Calculated properties

compound, symmetry, theory, computed energy difference between the lowest direct and fundamental quasiparticle gaps (G₀W₀ including spin–orbit coupling) [eV]
tetragonal InSe2Tl, -, G₀W₀@r2SCAN (with r2SCAN's spin-orbit coupling added), 0.00
Ba2CrO5, C2/m, G₀W₀@r2SCAN (with r2SCAN's spin-orbit coupling added), 0.01
O10Sn3Ti2, Cmm2, G₀W₀@r2SCAN (with r2SCAN's spin-orbit coupling added), 0.00
Ag2BaGeS4, I-42m, G₀W₀@r2SCAN (with r2SCAN's spin-orbit coupling added), 0.61
Ba4In2Se5Te2, P4/mbm, G₀W₀@r2SCAN (with r2SCAN's spin-orbit coupling added), 0.02
Zn2BeO3, Imm2, G₀W₀@r2SCAN (with r2SCAN's spin-orbit coupling added), 0.00
GeNa3Te3, P21/c, G₀W₀@r2SCAN (with r2SCAN's spin-orbit coupling added), 0.00